Simulation summary

r²SCAN+rVV10 run on HgCd3As2Br2 in Pmma finished: Hg 5d PDOS per atom integrated over occupied states = 9.9, occupied Hg 5d band centre relative to the VBM = -6.16 eV, Cd 4d PDOS per atom integrated over occupied states = 10, occupied Cd 4d band centre relative to the VBM = -8.02 eV, As 4s PDOS per atom integrated over occupied states = 1.8, occupied As 4s band centre relative to the VBM = -10.00 eV
r²SCAN+U run on ZnV2O4 in P1 finished: Zn 3d PDOS per atom integrated over occupied states = 9.9, occupied Zn 3d band centre relative to the VBM = -6.05 eV, V 3d PDOS per atom integrated over occupied states = 3.1, occupied V 3d band centre relative to the VBM = -2.58 eV, O 2p PDOS per atom integrated over occupied states = 5.1, occupied O 2p band centre relative to the VBM = -4.70 eV
DFT (r2SCAN) run on LaAu₅Ga₂Sn in P4/mmm, No. 123 finished: La 5d PDOS per atom integrated over occupied states = 2.1, E_F-referenced center of mass of the occupied La 5d partial DOS = -2.76 eV, La 4f PDOS per atom integrated over occupied states = 0.2, E_F-referenced center of mass of the occupied La 4f partial DOS = -2.21 eV, Au 5d PDOS per atom integrated over occupied states = 9.6, E_F-referenced center of mass of the occupied Au 5d partial DOS = -4.79 eV
r²SCAN+rVV10 run on C₆H₁₄N₄O₂ in C2/c, No. 15 finished: N 2p PDOS per atom integrated over occupied states = 4.0, occupied N 2p band centre relative to the VBM = -5.02 eV
DFT (r2SCAN) run on Na₃AlP₃O₉N in P2₁3, No. 198 finished: N 2p PDOS per atom integrated over occupied states = 4.4, occupied N 2p band centre relative to the VBM = -4.21 eV
DFT (r2SCAN) run on K₃NaCr₂O₈ in P-3m1, No. 164 finished: K 3p PDOS per atom integrated over occupied states = 6.0, occupied K 3p band centre relative to the VBM = -11.06 eV, Cr 3d PDOS per atom integrated over occupied states = 3.9, occupied Cr 3d band centre relative to the VBM = -3.31 eV, O 2p PDOS per atom integrated over occupied states = 4.8, occupied O 2p band centre relative to the VBM = -1.69 eV
DFT (r2SCAN) run on Zr₃Ru₂RhGa₃ in P-62m, No. 189 finished: Ga 4s PDOS per atom integrated over occupied states = 1.1, E_F-referenced center of mass of the occupied Ga 4s partial DOS = -6.88 eV, Ga 4p PDOS per atom integrated over occupied states = 2.2, E_F-referenced center of mass of the occupied Ga 4p partial DOS = -2.87 eV
DFT (r2SCAN) run on LaRhAuGa₂ in P4/nmm, No. 129 finished: La 5d PDOS per atom integrated over occupied states = 2.0, E_F-referenced center of mass of the occupied La 5d partial DOS = -2.56 eV, La 4f PDOS per atom integrated over occupied states = 0.2, E_F-referenced center of mass of the occupied La 4f partial DOS = -1.78 eV, Rh 4d PDOS per atom integrated over occupied states = 8.4, E_F-referenced center of mass of the occupied Rh 4d partial DOS = -2.44 eV
DFT (r2SCAN) run on Co₂RhIr₉ in P4/mmm, No. 123 finished: Co 3d PDOS per atom integrated over occupied states = 7.6, E_F-referenced center of mass of the occupied Co 3d partial DOS = -2.88 eV, Rh 4d PDOS per atom integrated over occupied states = 8.1, E_F-referenced center of mass of the occupied Rh 4d partial DOS = -3.70 eV, Ir 5d PDOS per atom integrated over occupied states = 7.9, E_F-referenced center of mass of the occupied Ir 5d partial DOS = -3.72 eV
DFT (r2SCAN) run on Ti₂PdN in Cmcm, No. 63 finished: Ti 3d PDOS per atom integrated over occupied states = 2.7, E_F-referenced center of mass of the occupied Ti 3d partial DOS = -2.56 eV, Pd 4d PDOS per atom integrated over occupied states = 9.2, E_F-referenced center of mass of the occupied Pd 4d partial DOS = -3.45 eV, N 2p PDOS per atom integrated over occupied states = 4.1, E_F-referenced center of mass of the occupied N 2p partial DOS = -5.55 eV
DFT (r2SCAN) run on Cu₆Fe₂SnS₈ in P-4m2, No. 115 finished: Sn 5p PDOS per atom integrated over occupied states = 2.0, S 3p PDOS per atom integrated over occupied states = 4.8, occupied S 3p band centre relative to the VBM = -4.37 eV
r²SCAN+rVV10 run on Ca₂GeI₆ in P-31m, No. 162 finished: Ge 4s PDOS per atom integrated over occupied states = 2.0, occupied Ge 4s band centre relative to the VBM = -6.31 eV, Ge 4p PDOS per atom integrated over occupied states = 1.9, I 5p PDOS per atom integrated over occupied states = 5.5, occupied I 5p band centre relative to the VBM = -1.72 eV
DFT (r2SCAN) run on Sr₆Sn₅N₂ in Pmmn, No. 59 finished: Sn 5s PDOS per atom integrated over occupied states = 1.5, E_F-referenced center of mass of the occupied Sn 5s partial DOS = -7.14 eV, Sn 5p PDOS per atom integrated over occupied states = 3.2, E_F-referenced center of mass of the occupied Sn 5p partial DOS = -2.01 eV, N 2p PDOS per atom integrated over occupied states = 4.6, E_F-referenced center of mass of the occupied N 2p partial DOS = -2.44 eV
r²SCAN+U+rVV10 run on KCoFe2Br8 in P1 finished: K 3p PDOS per atom integrated over occupied states = 6.0, occupied K 3p band centre relative to the VBM = -12.79 eV, Co 3d PDOS per atom integrated over occupied states = 7.3, occupied Co 3d band centre relative to the VBM = -4.04 eV, Fe 3d PDOS per atom integrated over occupied states = 6.1, occupied Fe 3d band centre relative to the VBM = -4.96 eV
DFT (r2SCAN) run on Pd₃Pt₃Ge₂ in Pmmm, No. 47 finished: Ge 4p PDOS per atom integrated over occupied states = 2.5, E_F-referenced center of mass of the occupied Ge 4p partial DOS = -5.19 eV
r²SCAN+rVV10 run on C₁₂H₇BrN₂O₂S in P-1, No. 2 finished: N 2p PDOS per atom integrated over occupied states = 3.4, occupied N 2p band centre relative to the VBM = -4.43 eV, S 3p PDOS per atom integrated over occupied states = 3.7, occupied S 3p band centre relative to the VBM = -3.37 eV, Br 4p PDOS per atom integrated over occupied states = 4.9, occupied Br 4p band centre relative to the VBM = -2.39 eV